DFT results

r²SCAN on r²SCAN+rVV10 geometries run on bare amorphous InGaZnO4, C atom (bonded to 3 H and Zn) of intact adsorbed ZnMe2, coverage 0.86 per nm² (remark: one small patch, and a learned potential made the glass; at best metastable, as a reacted form is lower) finished: Bader effective charge of carbon in the ground state = -0.38 e, Bader charge of C with the core hole (hole charge included) = -1.19 e, Bader electrons gained by the adsorbate upon core-hole creation (overestimates the charge transfer) = 0.14